crystal & method & remark & result \\
\hline
NaI(100) on Ca$_4$As$_2$O(001) & r²SCAN+rVV10 & - & ideal work of separation 0.719 J m⁻²; shortest interatomic distance across the interface 3.06 Å; potential step due to the interface dipole 0.361 eV \\
In2Se3-oct/BiI$_3$ van der Waals heterostructure & r²SCAN+rVV10 with HSE06 band edges & this method failed a lab check: barrier for holes & barrier height for holes going from the bottom layer to the top layer 0.0515 eV \\